DFT results

Calculations on an antipolar o-HfO2 (211) film (Pbca, freestanding, 5 cation layers thick) (indexed on a 10.0 × 5.2 × 5.0 Å cell, with 3 HF taken up on each face per 89 Å² cell) with r²SCAN+rVV10 (remark: not checked against measurements) yield a surface energy (mean of both faces, relative to the crystal and free HF at 0 K) of 0.44 J/m2, an energy relative to the bulk monoclinic (P21/c) phase and free HF at 0 K of 148.0 meV per cation, an energy of the crystal that it was cut from relative to the bulk monoclinic (P21/c) phase of 24.0 meV per cation and an energy change from the bare film (per HF taken up, negative if favorable) of -2.224 eV. With r2SCAN meta-GGA, we obtain for a Ga atom (bonded to 5 O; to 6 O without the defect; 2.10 Å from the defect) at an O vacancy (charge +2; the missing O was bonded to 4 Ga; nearest metals Ga at 2.1 Å, Ga at 2.2 Å, Ga at 2.3 Å, Ga at 2.5 Å and Ga at 3.4 Å) in amorphous Ga2O3 (remark: such values missed their lab check; a learned potential made the glass) a quadrupole coupling C_Q of ⁷¹Ga of 18.0 MHz and a field-gradient asymmetry η of 0.86. Calculations on the etch step (*O)3Si(OH) + HF(g) + NH3(g) → (*O)3SiF + H2O(g) + NH3(g) (HF replacing OH, with NH3 as the proton's relay) on α-cristobalite SiO2(101) with a single-silanol density of 4.9 × 10^14 cm⁻² (1.63 nm² cell) with HSE06-D3(BJ)//r²SCAN+rVV10 (remark: not checked against measurements) yield a reaction energy (from the separated reactants to the separated products) of -0.32 eV, a reaction energy (from the separated reactants to the adsorbed products, before desorption) of -1.32 eV and a desorption energy of both gaseous products of 1.01 eV. Calculations on the oxidation of the Si-Si bond in the silicon cluster model SiH2(OH)-SiH3 by aqueous H2O2/NH3 (3 further explicit waters, etchant at 1 mol/L, its parts already together, multistep oxidation) with ωB97M-V/SMD//B3LYP-D4 (remark: this method missed its lab check) yield an electronic energy of the reactant complex relative to the separated reactants of -40.0 kJ/mol, an electronic energy of the first transition state relative to the separated reactants (Si-O forms and H transfer) of -11.5 kJ/mol, an electronic energy of the intermediate relative to the separated reactants (adduct) of -33.2 kJ/mol, an electronic energy of the second transition state relative to the separated reactants (Si-O forms, Si-Si breaks, O-O breaks and H transfer) of -16.5 kJ/mol and an electronic energy of the product complex relative to the separated reactants of -583.1 kJ/mol.